DFT results

orthorhombic Bi2Se3 (Cmcm, #63) was studied in r2SCAN+rVV10, where its enthalpy of formation equals -0.4 eV per atom. In the lab, Bi2Se3 (R-3m) shows a formation enthalpy of -33.5 kcal/mol (298 K, high-temperature calorimetry).